complex of two neighboring N_S defects, one in each S plane, in free-standing single-layer 2H-MoS₂ by rev-vdW-DF2 -> most stable charge with Fermi level in mid gap 0.00 e
free-standing hexagonal BN monolayer with one N atom replaced by Pt by r2SCAN+rVV10 -> most stable charge with Fermi level in mid gap 0.00 e